HSE06 run on zinc-blende GaAs, complex of oxygen substituting for arsenic and silicon substituting for arsenic, charge -1, spin 1/2, about C1 symmetry (remark: this charge is never the stable one) finished: sum of As atomic spin populations = 0.30 electrons, sum of Ga atomic spin populations = 0.61 electrons, sum of O atomic spin populations = 0.08 electrons, sum of Si atomic spin populations = 0.01 electrons